crystal & case & functional & remark & coadsorption energy of the two molecules before reaction (negative = bound) [eV] & reaction energy ΔE = E(separated products) − E(separated reactants) [eV] & most favorable ΔE$_{r}$ among the sites examined, with reactants and products both at infinite separation [eV] & ΔE$_{rxn}$ (separated reactants → adsorbed products, before desorption) [eV] \\
\hline
hydroxylated α-quartz SiO$_{2}$(0001) surface with a geminal silanol density of 9.7 OH/nm² & etch step (*O)2SiF2 + HF(g) + NH3(g) → (*O)SiF3 + *OH + NH3(g) (HF breaking the Si-O back bond, with NH3 as the proton's relay), in-plane supercell area: 1.44 nm2 & RPBE//r2SCAN+rVV10 & not checked against measurements & -1.03 & 0.39 & 0.11 & 0.32 \\